DFT results

MgAu2SiSe2Te2 [C2]
functional: AM05
mh* (harmonic average over directions): 0.643 m_0

CsInCl2 [C2/c]
functional: DFT (r2SCAN)
CBM effective mass: 0.66 m_0

zinc blende MgSe
functional: DD-r2SCANH
calculated energy gap: 4.47 eV
experimental value: band gap = 4.05 eV (zinc blende, 300 K)

AuAgBa2Sb2 [P-6m2]
functional: PBEsol+D3(BJ)
calculated energy gap: 0.00 eV

LaAgPt2Zn2 [Cccm]
functional: r2SCAN+SOC
D(E) averaged from about 0.4 eV below to about 0.4 eV above EF: 0.421 states/eV per atom

GaB2As3 [Imm2]
functional: hybrid DFT (HSE06)
calculated energy gap: 1.15 eV

Ru3V [Pm-3m]
functional: DFT (r2SCAN)
resistivity ρ at 300 K: 17.1 μΩ-cm

CoFe2 [Cmmm]
functional: DFT (PBEsol)
wavenumber of the lowest-lying optical phonon at the Brillouin zone centre (negative if imaginary): 147.2 cm^-1

ZnNaRbSe2 [I-4m2]
functional: DFT (PBEsol)
mh* (harmonic average over directions): 1.012 m_0
polycrystalline shear modulus in the Voigt-Reuss-Hill approximation: 12.26 GPa
Young's modulus E in the Hill approximation: 31.46 GPa
elastic stiffness constant C11: 51.16 GPa
elastic stiffness constant C12: 17.17 GPa

TlCdCsCl6 [P312]
functional: hybrid DFT (HSE06)
formation enthalpy: -1.27 eV per atom

VZr2B4 [Immm]
functional: SOGGA
cell volume per atom: 10.7 Å^3/atom

K [Im-3m], -2% biaxial strain in the (001) plane
functional: DFT-LDA
D(E) averaged from about 0.2 eV below to about 0.2 eV above EF: 0.663 states/eV per atom
mean Fermi speed: 8.603 10⁵ m/s
free-carrier plasma energy averaged over all directions: 4.706 eV
Drude plasma frequency for light polarized in the basal plane: 4.710 eV
c-axis Drude plasma frequency: 4.699 eV
direction-averaged resistivity scaling figure of merit (ρ0λ): 19.01 10⁻¹⁶ Ω m²
experimental value: unstrained K (Im-3m): plasma energy = 3.9 eV, plasma energy = 3.84 eV (300 K, extrapolated from infrared, Drude fit from infrared)

4H-SnS2 [P63mc], +1.5% biaxial strain in the (0001) plane
functional: r2SCAN+D3(BJ)
strain-induced change in total energy: 4.943 meV/atom
mean in-plane stress σ∥ (positive = tensile): 2.300 GPa

Al2YCNO [R-3m]
functional: MACE-MPA-0 (machine-learned potential)
wavenumber of the lowest-lying optical phonon at the Brillouin zone centre (negative if imaginary): 88.59 cm^-1

Ni2TaSi2 [I4/mmm], P = 10 GPa
functional: WC
D(E) averaged from about 0.2 eV below to about 0.2 eV above EF: 0.501 states/eV per atom

Sn2Pb3SeTe4 [R-3m]
functional: OFR2
calculated direct band gap: 0.497 eV

BiTl2CsF6 [R3]
functional: r2SCAN+rVV10
CBM effective mass: 0.94 m_0

Zn6S3TeSe2 [C2]
functional: DFT (PBEsol)
formation enthalpy: -0.67 eV per atom

BiInTi6 [P-6m2]
functional: DFT (r2SCAN)
cell volume per atom: 18.3 Å^3/atom

Nb2Mo2SSe7 [P3m1]
functional: rMS-RPBEl
calculated energy gap: 0.00 eV

CdCN2 [R-3m]
functional: hybrid DFT (HSE06)
calculated energy gap: 3.65 eV

AlSrF6 [Fm-3m]
functional: DFT (PBEsol)
wavenumber of the lowest-lying optical phonon at the Brillouin zone centre (negative if imaginary): 34.22 cm^-1

PtSnZrS4Se2 [Cm]
functional: hybrid DFT (HSE06)
calculated energy gap: 1.24 eV

Nb4B2SnTe [P-6m2], under uniaxial strain of +2.4% in the [11-20] direction
functional: hybrid DFT (HSE06)
cell volume per atom: 16.5 Å^3/atom